Within DD-r²SCAN, the complex formed by Ga-site B and a missing Ga atom (BGa–VGa) in GaN (spin magnetic moments of 2 and 3 μB in charge states +1 and 0, respectively) (remark: the same atoms are lower as another defect; may be a broken-symmetry spin state; the spin is unsure; such barriers missed their lab check, and real ones can be far lower) is found to have a classical thermal barrier for hole capture from the 1D configuration-coordinate model, starting charge state 0 of 0.09 eV and a Marcus-theory energy barrier to hole capture, initial charge 0 of 0.15 eV.
O-site S (SO) in α-Al2O3 (spin magnetic moments of 0 and 1 μB in charge states +4 and +3, respectively) was studied in r2SCAN (remark: it has rearranged away from the named sites; one charge is never the lowest (negative U); an unsure charge correction; the carrier changes its orbital on the way; from an extrapolated curve; such barriers missed their lab check, and real ones can be far lower), where its classical e⁻ capture barrier (CCD curve crossing, q_initial = +4) equals 0.72 eV.
Re on Si's site in alpha-quartz SiO2 (P3221) (net spin 1 μB at charge 0 and 2 μB at charge -1, in a metastable form at charge -1) was studied in HSE06 (remark: from an extrapolated curve; such barriers missed their lab check, and real ones can be far lower), where its classical e⁻ capture barrier (CCD curve crossing, q_initial = 0) equals 0.04 eV.
Si-site Hg (HgSi) in beta-N4Si3 (P63/m) (spin magnetic moments of 1 and 0 μB in charge states -3 and -4, respectively) was studied in DD-r²SCAN (remark: it has rearranged away from the named sites; one charge is never the lowest (negative U); an unsure charge correction; such barriers missed their lab check, and real ones can be far lower), where its classical e⁻ capture barrier (CCD curve crossing, q_initial = -3) equals 0.04 eV and its nonradiative electron capture barrier in the Marcus approximation, charge state -3 before capture equals 0.04 eV.